DFT results

Ir dissolved in HfN (hafnium nitride) (space group Fm-3m, no. 225) (chemical potentials bounded by the elemental phases or spontaneous vacancy formation, competing compounds not considered) was studied in PBEsol on r2SCAN geometries (remark: not checked against measurements), where its equilibrium E_a for interstitial diffusion from the ground-state site, Hf-rich equals 7.14 eV and its equilibrium E_a for interstitial diffusion from the ground-state site, N-rich equals 7.51 eV.